First-principles data

Ti3Ru (Immm), -1% biaxial strain in the (001) plane by HSE06 => calculated energy gap 0.0 eV
KSeO₂F (potassium fluoroselenite) (P2₁/m), -0.8% uniaxial strain along [100] by PBEsol => minimum optical phonon frequency ω_min at the Γ point (imaginary modes negative) 45.54 cm^-1
Ba₂CaO₈Sr (Immm) by SevenNet-0 (machine-learned potential) => enthalpy of formation -1.9 eV per atom
HfSn2S2Se4 (P3m1) by rVV10 => enthalpy of formation -0.7 eV per atom
SrNiSi (P4/nmm), -0.5% biaxial strain in the (001) plane by HSE06 => calculated energy gap 0.0 eV
In2NAs (P3m1), +3% biaxial strain in the (10-10) plane by LDA => mean atomic volume 21 Å³ per atom
Fr2CdH4 (I4/mmm), +3.6% shear strain between [001] and [110] by PBEsol (remark: without LO-TO splitting) => highest Γ-point phonon frequency 1086 cm^-1
Al₄AsNP₂ (R3m), at 6 GPa by r2SCAN (remark: without LO-TO splitting) => highest Γ-point phonon frequency 728 cm^-1
ClS₂TlZr (P2₁/m) by PBEsol => Debye temperature from elastic constants 174.3 K
B₂GaInN₄ (I4̄2m), +1.6% biaxial strain in the (110) plane by r2SCAN (remark: without LO-TO splitting) => highest Γ-point phonon frequency 890 cm^-1
MgSe₅Zn₄ (I4̄) by PBEsol => B0 61 GPa
N₆Sr (Fddd) by LDA (remark: doubtful: it includes the strain energy of another functional's geometry) => enthalpy of formation -0.5 eV per atom; vs experimental value: formation enthalpy = 7.2 kJ/mol, or 0.0107 eV/atom (298 K)
Al₃MgSr (I4̄m2) by PBEsol => minimum optical phonon frequency ω_min at the Γ point (imaginary modes negative) 115.8 cm^-1, ρab (phonon-limited, 300 K) 11.96 micro-ohm cm, phonon-limited resistivity along the c axis at 300 K 32.23 micro-ohm cm, λep 0.234, electron MFP at 300 K 15.79 nm
B2 cobalt monosilicide by PBEsol => density of states N(E) averaged over approximately EF ± 0.4 eV 0.691 states/eV per atom, spin polarization P close to the Fermi level -36.27 %, maximum site-projected spin moment 0.509 μB
Ba4Pb3O10 (I4/mmm) by LDA => density of states N(E) averaged over approximately EF ± 0.4 eV 0.517 states/eV per atom
BeN₄Pb₂Zn (I4̄) by PBEsol => arithmetic mean of the Voigt and Reuss shear moduli 65.33 GPa, Young's modulus (Voigt–Reuss–Hill average) 168.7 GPa, elastic stiffness constant C11 181.6 GPa, elastic stiffness constant C12 111.6 GPa, elastic stiffness constant C13 107.5 GPa, elastic stiffness constant C33 197.6 GPa